DFT results

α-alumina, defect pair of Y incorporated on the Al sublattice and Cl incorporated on the O sublattice (Y(Al)–Cl(O)), charge 0, spin 1/2, about C1 symmetry, nucleus: Al with 5 O at 1.78 to 2.03 Å and 1 Cl at 2.12 Å, 4.15 Å from the atom with the most spin by r2SCAN on HSE06 geometries (remark: this charge is never the stable one) -> ²⁷Al quadrupolar coupling constant -6.87 MHz, N↑ − N↓ in the atom's Voronoi cell 0.040 electrons
aluminum nitride, defect pair of Hf incorporated on the Al sublattice and Ge incorporated on the Al sublattice (Hf(Al)–Ge(Al)), charge +1, spin 1/2, about C1 symmetry, nucleus: Al with 4 N at 1.88 to 1.90 Å, 5.3 Å from the atom with the most spin by PBEsol on HSE06 geometries (remark: this charge is never the stable one) -> ²⁷Al quadrupolar coupling constant 2.60 MHz, N↑ − N↓ in the atom's Voronoi cell 0.006 electrons